DFT results

Compound	Space group	System	Theory	Result
PbNaCs2Cl6	#225	-	r2SCAN+rVV10	ΔHf -1.85 eV per atom
CoBa2Si2O7	#113	-	r2SCAN+U	calculated minimum direct band gap 3.94 eV
BiGa2ZnNi2	#166	non-spin-polarized	r2SCAN meta-GGA	average volume per atom 17.5 Å³ per atom
K2AgH3	Cmce	-	r2SCAN meta-GGA	magnetic moment per atom 0.00 μB/atom
potassium phosphide (K3P)	#194	-	r2SCAN+rVV10	density 1.80 g/cm3; energy relative to the most stable decomposition products -53 meV/atom; crystal binding energy relative to isolated atoms 1.94 eV per atom
TiCrNaO4	#11	-	r2SCAN+U	density 3.68 g/cm3; energy relative to the most stable decomposition products 18 meV/atom
Ga2CdLa2	#127	-	r2SCAN meta-GGA	ΔHf -0.59 eV per atom
Be5Cu3Ca4	#187	-	r2SCAN meta-GGA	ΔHf 0.13 eV per atom